{"compound": "Cs₂SrSn₂Se₄", "space_group": "C2/m", "system": "(010) surface, film thickness 6.3 Å", "method": "HSE", "remark": "doubtful: the cells may differ in a second way, such as a distortion that only some of them made, so their differences needn't come from the stated change", "surface energy [J/m²]": 0.31}
{"compound": "Ti₁₇Sn", "space_group": "Pmmm", "system": "middle dopant pair", "method": "HSEsol", "electronic DOS in a window of about ±0.4 eV centered on the Fermi energy [states/eV per atom]": 0.634}